Simulation summary

## sulvanite Cu3NbSe4 (P-43m), (110) surface, ending in half a plane of Cu2Se2 over CuNbSe2, from the bulk band edges
HSE results
ionisation energy: 5.3 eV